Q: What does SevenNet-0 (machine-learned potential) give for BiHf₂SbTi₂ [I4mm, No. 107]?
A: The shear modulus (Hill average) is 19.15 GPa, the Young's modulus (Hill average) is 54.39 GPa, the elastic constant C11 is 109.5 GPa, the elastic constant C12 is 104.0 GPa, the elastic constant C13 is 113.6 GPa and the elastic constant C33 is 200.4 GPa.

Task: estimate the PET-OMat-S (machine-learned potential) result for HgMg₃S₃Se [Amm2, No. 38] (lattice parameters set to Cd₃HgS₃Se values).
Answer: shear modulus (Hill average) 17.92 GPa, Young's modulus (Hill average) 45.64 GPa, Poisson's ratio (Hill average) 0.274, longitudinal speed of sound in a polycrystal 4.104 km/s, transverse speed of sound in a polycrystal 2.291 km/s and elastic Debye temperature 252.2 K